| crystal | space group | functional | magnetic moment [μB per atom] |
|---|---|---|---|
| LiCoAs | P4/nmm | DFT-r2SCAN | 0.0 |
| Cu2S4SiTl2 | Ibam, orthorhombic | r²SCAN+rVV10 | 0.0 |
| Cl3CsLi2 | Imm2, orthorhombic | DFT-r2SCAN | 0.0 |
| Li3Cu | Fm-3m | DFT-r2SCAN | 0.0 |
| RbNa2Bi | Pmmn | r²SCAN+rVV10 | 0.0 |
| P2Si | P-42_1m, tetragonal | DFT-HSE06 | 0.0 |
| C2Cl2Hf4N | P-3m1, trigonal | r²SCAN+rVV10 | 0.0 |
| CdS4Sc2 thiospinel | - | DFT-r2SCAN | 0.0 |